Crystal & Symmetry & Case & Functional & Remark & Result \\
\hline
In$_4$S$_2$Se$_3$Te & - & neutral missing selenium atom (VSe) (site 2 of 3) in a sheet, supercell of 20 atoms & r2SCAN meta-GGA & doubtful & ionization potential (IP) 6.24 eV \\
HgMoNiIr & #139 & - & SG4 & - & electronic DOS in a window of about ±0.4 eV centered on the Fermi energy 0.607 states/eV per atom; mixing enthalpy with respect to P4/mmm HgMoIr$_2$ and P4/mmm HgMoNi$_2$ -2.589 meV per atom \\
IrAlO$_4$ & #14 & - & MACE-MPA-0 (machine-learned potential) & - & incompressibility 192 GPa \\
RbFeO$_6$I & #149 & (11-20)-oriented surface, 7.5 Å slab & r2SCAN meta-GGA & - & average nearest-neighbor distance ⟨d$_{NN}$⟩ 1.922 angstrom; extent of the slab's atomic coordinates along the surface normal 8.035 angstrom; shortest nearest-neighbor distance 1.608 angstrom \\
TaAsTe & #71 & - & vdW-DF-C09 & - & electronic DOS in a window of about ±0.2 eV centered on the Fermi energy 0.499 states/eV per atom \\
In$_5$Ga$_3$P$_8$ & #1 & substitutional tin on the indium site (SnIn) (site 1 of 5), 1 in every 10 substituted & GGA-PBEsol & doubtful & energy of substitution 1.07 eV \\
Ba$_2$TiSe$_4$ & #139 & - & PET-OMat-S (machine-learned potential) & - & minimum optical phonon frequency ω$_{min}$ at the Γ point (imaginary modes negative) -107.5 1/cm \\
PbSnSeTe & #25 & neutral missing selenium atom (VSe) (next to 4 Pb and 2 Sn), supercell of 32 atoms & r2SCAN meta-GGA & - & theoretical gap between the highest occupied and lowest unoccupied levels 0.000 eV \\
TaNbW$_6$ & #123 & neutral tantalum antisite on the niobium site (TaNb), supercell of 32 atoms & r2SCAN meta-GGA & - & mean radial displacement of the defect's first coordination shell (positive outward) 0.003 angstrom; maximum host-atom displacement 0.004 angstrom \\
SrPbSn$_2$O$_6$ & #121 & - & r2SCAN meta-GGA & - & m$_e$* 0.39 m0 \\
Fe$_2$PtNi & #139 & - & GGA-PBEsol & - & V/N 12.1 A^3/atom \\
ZrWO$_4$ & #141 & substitutional niobium on the zirconium site (NbZr), 1 in every 4 substituted & DFT-LDA & doubtful: it includes the strain energy of another functional's geometry & energy of substitution 3.07 eV \\
BaSrSn$_2$Se$_4$ & #10 & substitutional iodine on the selenium site (ISe) (next to 1 Ba, 3 Sn and 2 Sr), 1 in every 16 substituted & GGA-PBEsol & - & energy of substitution 0.74 eV \\
SrRhPF & #129 & substitutional gallium on the rhodium site (GaRh), 1 in every 8 substituted & GGA-PBEsol & - & electronic DOS in a window of about ±0.4 eV centered on the Fermi energy 0.361 states/eV per atom \\
Ga$_3$N$_2$P & #44 & (100)-oriented surface, 10.2 Å slab & PET-OMAD-S (machine-learned potential) & - & E$_{surf}$ 1.04 J/m² \\
RuCo$_2$Ni & #160 & - & GGA-PBEsol & - & electronic DOS in a window of about ±0.2 eV centered on the Fermi energy 1.330 states/eV per atom; average electron speed at the Fermi level 2.852 10⁵ m/s; spin polarisation near the Fermi level -34.44 %; polycrystalline shear modulus in the Voigt-Reuss-Hill approximation 119.2 GPa; Young's modulus (Voigt–Reuss–Hill average) 309.0 GPa; C11 455.9 GPa \\
SnPt$_3$S$_4$Se$_4$ & #8 & - & HSE12+SOC & - & theoretical minimum vertical band gap 1.136 eV \\
W$_3$MoSe$_5$Te$_3$ & #1 & neutral missing tungsten atom (VW) (next to 3 Se and 3 Te), 24-atom supercell, referenced to the pure elements & HSE06 hybrid DFT & doubtful: it includes the strain energy of another functional's geometry & formation energy E$_f$ 3.72 eV \\
chalcopyrite zinc tin arsenide & #122 & substitutional sulfur on the arsenic site (SAs), 1 in every 16 substituted & MS-PBEl & doubtful: it includes the strain energy of another functional's geometry & energy of substitution 0.20 eV \\
Ti$_2$MoCu & #225 & neutral missing titanium atom (VTi), 32-atom supercell, referenced to the pure elements & PET-OMAD-S (machine-learned potential) & - & formation energy E$_f$ 3.06 eV \\
V5Se4 & I4/m & (110) surface, 13.0 Å film & r2SCAN meta-GGA & - & E$_{surf}$ 0.53 J/m² \\
V2Ni8AlGa & P-1 & - & PET-OMat-S (machine-learned potential) & - & isotropic aggregate V$_S$ 2.925 km s⁻¹; Debye temperature from elastic constants 432.3 K \\
Tl$_2$S$_2$Te & #36 & - & r2SCAN meta-GGA & - & lattice parameter a 7.451 angstrom; b-axis lattice constant 10.51 angstrom; c-axis lattice parameter 7.543 angstrom; density ρ 6.752 g/cm³; average nearest-neighbor distance ⟨d$_{NN}$⟩ 2.737 angstrom; shortest nearest-neighbor distance 2.433 angstrom \\
V$_2$TiMoS$_8$ & #25 & substitutional cadmium on the vanadium site (Cd$_{V}$) (site 2 of 2), 1 in every 4 substituted & r2SCAN+rVV10 & - & energy of substitution 5.06 eV \\
Ba2Ag2Cu2SeS3 & Cm & - & HSE06 hybrid DFT & - & E$_{form}$ -1.05 eV atom⁻¹ \\
NbSn2 & I4/mcm & (100) surface, 10.3 Å film & HSE06 hybrid DFT & - & vacuum work function 4.60 eV \\
HfFe$_4$Al & #216 & neutral missing hafnium atom (VHf), 24-atom supercell, referenced to the pure elements & GGA-PBEsol & - & formation energy E$_f$ 4.60 eV \\
Y$_5$ScIn$_2$N$_2$ & #139 & - & GGA-PBEsol & - & E$_{form}$ -1.14 eV atom⁻¹ \\
Y$_4$RuCu$_3$ & #123 & - & r2SCAN+SOC & doubtful: it includes the strain energy of another functional's geometry & E$_{form}$ -0.29 eV atom⁻¹ \\
americium (Am) & #139 & neutral carbon at an interstitial site (C$_{i}$), 32-atom supercell, referenced to the pure elements & DFT-LDA & doubtful: it includes the strain energy of another functional's geometry & formation energy E$_f$ 1.07 eV \\
AgPd$_4$Sn & #146 & - & PET-MAD-S 1.6 (machine-learned potential) & - & incompressibility 135 GPa \\
RbKCd$_2$As$_2$ & #164 & (11-20)-oriented surface, 9.0 Å slab & HISS & - & theoretical bandgap 1.54 eV \\